Simulation summary

formula & symmetry & case & method & remark & γ$_{surf}$ [J/m^2] \\
\hline
(11$\bar{2}$0)-oriented ScSbS$_3$ surface & R3c & - & r²SCAN & - & 0.38 \\
Ni4SiB & P4/nbm & (001) surface, no spin & r²SCAN & - & 2.18 \\
(10$\bar{1}$4)-oriented ErSrS$_2$ surface & R$\bar{3}$m & - & r²SCAN & - & 0.61 \\
(100)-oriented BeRe$_2$B$_2$ surface & P4/mbm & - & r²SCAN & - & 2.93 \\
(01$\bar{1}$1)-oriented ordered Ge$_{0.125}$Si$_{0.875}$O$_2$ surface & P3$_1$21 & - & r²SCAN & - & 1.19 \\
(10$\bar{3}$)-oriented TiSe$_7$ surface & P2$_1$/m & - & r²SCAN+D4 & - & 0.23 \\
(331)-oriented Al$_3$FeN$_4$ surface & P$\bar{4}$3m & - & r²SCAN & may be polar & 2.44 \\
(100)-oriented Cu$_3$Pt surface & Pm$\bar{3}$m & - & r²SCAN & - & 1.91 \\
(10$\bar{1}$)-oriented Sr$_5$Ge$_2$N$_6$ surface & C2/m & - & r²SCAN & perhaps lowered by a distortion & 0.83 \\
(010)-oriented InTlCs$_2$As$_2$ surface & Ibam & - & r²SCAN+rVV10 & - & 0.20 \\
(321)-oriented Pb$_2$Ag$_3$Si$_3$P$_6$ surface & I$\bar{4}$3m & - & r²SCAN+rVV10 & perhaps lowered by a distortion & 1.07 \\
Sn7Te2Cl10 & P1 & (010) surface & r²SCAN+rVV10 & - & 0.25 \\
(001)-oriented Bi$_3$Rh$_2$CoHf$_3$ surface & Imm2 & spin polarization neglected & r²SCAN & may be polar & 1.60 \\
triclinic Ga$_4$Al$_6$BiSb$_7$As$_2$(12$\bar{3}$) surface & P1, No. 1 & - & r²SCAN & - & 0.62 \\
(221)-oriented L12 PtFe$_3$ surface & Pm$\bar{3}$m & - & r²SCAN & - & 2.14 \\
MgVO2 & P4/mmm & (112) surface & r²SCAN+U & - & 1.70 \\
(11$\bar{1}$)-oriented Ge$_3$Te$_5$S surface & Cc & - & r²SCAN & perhaps lowered by a distortion & 0.11 \\
(011)-oriented SiSe surface & Cmc2$_1$ & - & r²SCAN+D4 & may be polar & 0.23 \\
(110)-oriented Zn$_2$CdHgS$_4$ surface & I$\bar{4}$2m & - & r²SCAN & - & 0.43 \\
(01$\bar{1}$2)-oriented HfZnN$_2$ surface & R$\bar{3}$m & - & r²SCAN & - & 0.98 \\
(0001)-oriented Sn$_2$Rb$_2$O$_3$ surface & R$\bar{3}$m & - & r²SCAN & - & 0.25 \\
(110)-oriented SiTe$_4$ surface & P$\bar{4}$ & - & r²SCAN+rVV10 & - & 0.20 \\
(0001)-oriented Al$_2$ScC$_2$ surface & P$\bar{3}$m1 & - & r²SCAN+D4 & - & 1.59 \\
(01$\bar{1}$2)-oriented LaBa$_2$As$_2$I surface & P$\bar{3}$m1 & - & r²SCAN & - & 0.38 \\